According to DFT-PBEsol, PdNiK4Te4 (C2/m) has a G_VRH of 10.04 GPa, a modulus of elasticity (Hill average) of 26.57 GPa, a highest zone-center phonon frequency of the computed cell of 251.4 cm⁻¹, a mixing energy relative to K2PdTe2 and K2NiTe2 in the Immm structure of -0.956 meV atom⁻¹, a Poisson's ratio (Voigt–Reuss–Hill average) of 0.323 and a v_L (polycrystal) of 2.940 km s⁻¹.
According to PBEsol0, Mg3CdS4 (P-43m) has a G_VRH of 19.70 GPa, a modulus of elasticity (Hill average) of 53.52 GPa, a mixing energy relative to CdS and MgS in the F-43m structure of -1.043 meV atom⁻¹, a Poisson's ratio (Voigt–Reuss–Hill average) of 0.358, a v_L (polycrystal) of 5.593 km s⁻¹ and a v_t (polycrystal) of 2.627 km s⁻¹.
According to Stillinger-Weber (force field), Zn6Cd2Se5STe2 (Cm) has a G_VRH of 31.22 GPa, a modulus of elasticity (Hill average) of 81.23 GPa, a highest zone-center phonon frequency of the computed cell of 408.9 cm⁻¹, a mixing energy relative to CdZn3Se3Te and CdZn3S3Te in the Imm2 structure of 0.392 meV atom⁻¹, a Poisson's ratio (Voigt–Reuss–Hill average) of 0.301 and a v_L (polycrystal) of 4.512 km s⁻¹.
According to PET-OMAD-S (machine-learned potential), Ca3AuSn3Ge2 (P-62m) has a G_VRH of 20.88 GPa, a modulus of elasticity (Hill average) of 55.59 GPa, an elastic modulus C11 of 84.22 GPa, an elastic modulus C12 of 49.06 GPa, an elastic modulus C13 of 33.86 GPa and an elastic modulus C33 of 92.06 GPa.
At the PET-OMat-S (machine-learned potential) level, Cu2CoRu (P4/mmm) shows a G_VRH of 59.97 GPa, a modulus of elasticity (Hill average) of 162.1 GPa, an elastic modulus C11 of 273.2 GPa, an elastic modulus C12 of 161.6 GPa, an elastic modulus C13 of 144.2 GPa and an elastic modulus C33 of 214.9 GPa.
According to DFT (r2SCAN), TlLi2I3 (P-4m2) has a G_VRH of 6.00 GPa, a modulus of elasticity (Hill average) of 16.12 GPa, an elastic modulus C11 of 30.65 GPa, an elastic modulus C12 of 7.89 GPa, an elastic modulus C13 of 12.49 GPa and an elastic modulus C33 of 28.11 GPa.
At the PET-OMat-S (machine-learned potential) level, TaNbP4 (P1) shows a G_VRH of 88.22 GPa, a modulus of elasticity (Hill average) of 218.4 GPa, a Poisson's ratio (Voigt–Reuss–Hill average) of 0.238, a v_L (polycrystal) of 6.145 km s⁻¹, a v_t (polycrystal) of 3.604 km s⁻¹ and a Debye temperature derived from elastic moduli of 470.1 K.
At the DFT (r2SCAN) level, Li2MgCdAs2 (P-4m2) shows a G_VRH of 37.12 GPa, a modulus of elasticity (Hill average) of 89.86 GPa, an elastic modulus C11 of 103.3 GPa, an elastic modulus C12 of 23.88 GPa, an elastic modulus C13 of 28.49 GPa and an elastic modulus C33 of 96.97 GPa.
According to MACE-MPA-0+D3(BJ) (machine-learned potential), Ga2Rb2As2O (C2/m) has a G_VRH of 19.37 GPa, a modulus of elasticity (Hill average) of 48.69 GPa, a highest zone-center phonon frequency of the computed cell of 600.8 cm⁻¹, a Poisson's ratio (Voigt–Reuss–Hill average) of 0.257, a v_L (polycrystal) of 3.534 km s⁻¹ and a v_t (polycrystal) of 2.021 km s⁻¹.
According to MACE-MPA-0 (machine-learned potential), Sn2AuCo3 (P-3m1) has a G_VRH of 45.42 GPa, a modulus of elasticity (Hill average) of 123.6 GPa, an elastic modulus C11 of 237.6 GPa, an elastic modulus C12 of 126.2 GPa, an elastic modulus C13 of 93.77 GPa and an elastic modulus C33 of 235.6 GPa.
According to SevenNet-0 (machine-learned potential), HgNi5 (Cmmm) has a G_VRH of 38.61 GPa, a modulus of elasticity (Hill average) of 106.7 GPa, a Poisson's ratio (Voigt–Reuss–Hill average) of 0.382, a v_L (polycrystal) of 4.287 km s⁻¹, a v_t (polycrystal) of 1.874 km s⁻¹ and a Debye temperature derived from elastic moduli of 271.9 K.
At the PET-OMAD-S+D3(BJ) (machine-learned potential) level, Bi5Sb3S12 (Pm) shows a G_VRH of 28.81 GPa, a modulus of elasticity (Hill average) of 73.36 GPa, a highest zone-center phonon frequency of the computed cell of 304.8 cm⁻¹, a mixing energy relative to Sb2S3 and Bi2S3 in the Pnma structure of 2.996 meV atom⁻¹ and a Poisson's ratio (Voigt–Reuss–Hill average) of 0.273.
According to MACE-MPA-0 (machine-learned potential), CuMgSiO4 (Imma) has a G_VRH of 64.53 GPa, a modulus of elasticity (Hill average) of 169.2 GPa, a highest zone-center phonon frequency of the computed cell of 674.9 cm⁻¹, a Poisson's ratio (Voigt–Reuss–Hill average) of 0.311, a v_L (polycrystal) of 7.388 km s⁻¹ and a v_t (polycrystal) of 3.870 km s⁻¹.
At the PET-OMat-S (machine-learned potential) level, SnPt4Ge3Se4 (P1) shows a G_VRH of 57.09 GPa, a modulus of elasticity (Hill average) of 145.9 GPa, a highest zone-center phonon frequency of the computed cell of 229.5 cm⁻¹, a mixing energy relative to PtSnSe and PtGeSe in the Pca21 structure of 14.82 meV atom⁻¹, a Poisson's ratio (Voigt–Reuss–Hill average) of 0.278 and a v_L (polycrystal) of 4.286 km s⁻¹.
According to PET-OMat-S (machine-learned potential), CoIrSrO6 (P312) has a G_VRH of 40.81 GPa, a modulus of elasticity (Hill average) of 107.0 GPa, an elastic modulus C11 of 198.5 GPa, an elastic modulus C12 of 101.4 GPa, an elastic modulus C13 of 52.31 GPa and an elastic modulus C33 of 104.7 GPa.
At the MACE-MPA-0 (machine-learned potential) level, Ni3Cr3Ca2SrP6 (F222) shows a G_VRH of 28.67 GPa, a modulus of elasticity (Hill average) of 74.64 GPa, a highest zone-center phonon frequency of the computed cell of 298.0 cm⁻¹, a mixing energy relative to SrCrNiP2 and CaCrNiP2 in the I-4m2 structure of 10.22 meV atom⁻¹, a Poisson's ratio (Voigt–Reuss–Hill average) of 0.302 and a v_L (polycrystal) of 4.698 km s⁻¹.
According to Stillinger-Weber (force field), Hg2Zn4S2Te3Se (Cm) has a G_VRH of 25.70 GPa, a modulus of elasticity (Hill average) of 68.75 GPa, a highest zone-center phonon frequency of the computed cell of 407.0 cm⁻¹, a mixing energy relative to HgZn2SSe2 and HgZn2STe2 in the P3m1 structure of 4.24 meV atom⁻¹, a Poisson's ratio (Voigt–Reuss–Hill average) of 0.338 and a v_L (polycrystal) of 4.072 km s⁻¹.
According to PET-MAD-S 1.6+D3(BJ) (machine-learned potential), Sr2OPo (P4/nmm) has a G_VRH of 22.33 GPa, a modulus of elasticity (Hill average) of 58.19 GPa, an elastic modulus C11 of 83.36 GPa, an elastic modulus C12 of 58.94 GPa, an elastic modulus C13 of 17.95 GPa and an elastic modulus C33 of 90.58 GPa.
At the vdW-DF2 level, GaInSc4Y2C2 (I4/mmm) (remark: doubtful: differences from other cells or methods may come from unequal k-meshes, smearings or other settings) shows a G_VRH of 64.84 GPa and a modulus of elasticity (Hill average) of 154.5 GPa.
At the PET-OMat-S (machine-learned potential) level, Al3NbTi2 (Cmmm) shows a G_VRH of 62.24 GPa, a modulus of elasticity (Hill average) of 159.5 GPa, a Poisson's ratio (Voigt–Reuss–Hill average) of 0.281, a v_L (polycrystal) of 6.705 km s⁻¹, a v_t (polycrystal) of 3.698 km s⁻¹ and a Debye temperature derived from elastic moduli of 483.0 K.
At the MACE-MPA-0 (machine-learned potential) level, Sn2Be2PAs3 (C2) shows a G_VRH of 37.81 GPa, a modulus of elasticity (Hill average) of 95.41 GPa and a Poisson's ratio (Voigt–Reuss–Hill average) of 0.262.
At the PET-OMAD-S (machine-learned potential) level, Zn5Pd (P-62m) shows a G_VRH of 40.17 GPa, a modulus of elasticity (Hill average) of 107.3 GPa, an elastic modulus C11 of 162.6 GPa, an elastic modulus C12 of 92.21 GPa, an elastic modulus C13 of 70.88 GPa and an elastic modulus C33 of 184.6 GPa.
According to DFT-PBEsol, In6P4SbAs (C222) has a G_VRH of 27.83 GPa, a modulus of elasticity (Hill average) of 72.18 GPa, a highest zone-center phonon frequency of the computed cell of 315.7 cm⁻¹, a mixing energy relative to In3P2As and In3P2Sb in the I-4m2 structure of 2.379 meV atom⁻¹, a Poisson's ratio (Voigt–Reuss–Hill average) of 0.297 and an estimated Vickers hardness (empirical correlation) of 4.203 GPa.
At the SevenNet-0 (machine-learned potential) level, Zr2TeSe (Pmc21) shows a G_VRH of 35.86 GPa, a modulus of elasticity (Hill average) of 94.93 GPa, a highest zone-center phonon frequency of the computed cell of 196.2 cm⁻¹, a Poisson's ratio (Voigt–Reuss–Hill average) of 0.324, a v_L (polycrystal) of 4.465 km s⁻¹ and a v_t (polycrystal) of 2.280 km s⁻¹.